Calculated properties

Compound, Symmetry, System, Method, Result
BiSbIBr5, -, "atomically thin sheet, +0.75% in-plane biaxial strain", PBE, average nearest-neighbor distance 2.879 Å; vertical distance between the top and bottom atoms 3.538 Å; d_min(Sb–first shell) 2.818 Å; maximum distance from Sb to its first-shell neighbors 3.053 Å
β′-AgZn, Pm-3m, +0.75% shear strain between [001] and [110], r2SCAN, average nearest-neighbor distance 2.711 Å; d_min(Zn–first shell) 2.711 Å; maximum distance from Zn to its first-shell neighbors 2.731 Å
tetragonal NiCu2, #139, with the lattice vectors of PtCu2, PBEsol, average nearest-neighbor distance 2.532 Å; ⟨d⟩ from the Ni site to its 12 NNs 2.612 Å
hexagonal dialuminum triselenide (Al2Se3), #169, with the lattice vectors of Al2S3, PBE, average nearest-neighbor distance 2.366 Å; ⟨d⟩ from the Se site to its 3 NNs 2.438 Å